DFT results

formula  symmetry  method  result
In5CuLa  P4/mmm  DFT-r2SCAN  N_5d(E_F) of La in states/(eV·La atom) 0.49; N_4f(E_F) of La in states/(eV·La atom) 0.16; N_3d(E_F) of Cu in states/(eV·Cu atom) 0.13; N_5s(E_F) of In in states/(eV·In atom) 0.10; N_5p(E_F) of In in states/(eV·In atom) 0.32
La3Ni2Ge3  Cmcm  DFT-r2SCAN  N_5d(E_F) of La in states/(eV·La atom) 0.34; N_4f(E_F) of La in states/(eV·La atom) 0.060; N_3d(E_F) of Ni in states/(eV·Ni atom) 0.50; N_4s(E_F) of Ge in states/(eV·Ge atom) 0.010; N_4p(E_F) of Ge in states/(eV·Ge atom) 0.40
ScK2Cs3F9  P-3m1  DFT-r2SCAN  N_3d(E_F) of Sc in states/(eV·Sc atom) 0.001; N_2p(E_F) of F in states/(eV·F atom) 0.71
Mn5V4Sc  P4/mmm  DFT-r2SCAN  N_3d(E_F) of Sc in states/(eV·Sc atom) 1.51; N_3d(E_F) of V in states/(eV·V atom) 0.71; N_3d(E_F) of Mn in states/(eV·Mn atom) 0.39